First-principles data

Crystal	Space group	Case	Theory	Remark	log10 of the equilibrium association constant K = [XY]/([X][Y]) in dilute solution at 100 °C (pair and free-solute concentrations per host atom)	log10 of the equilibrium association constant K = [XY]/([X][Y]) in dilute solution at 400 °C (pair and free-solute concentrations per host atom)
Mo	Im-3m	C-H pair (interstitial C and interstitial H), 108-site supercell	PBEsol on rescaled r²SCAN geometries	not checked against measurements; the interaction reaches far, so further shells and periodic images may matter; only an order of magnitude, with no vibrational entropy	1.9	1.4
Cu (copper)	No. 225	substitutional Al-W pair (both on Cu sites), 108-atom host supercell	PBEsol on rescaled r²SCAN geometries	not checked against measurements; may not be converged with the k-mesh; only an order of magnitude, with no vibrational entropy	2.1	1.9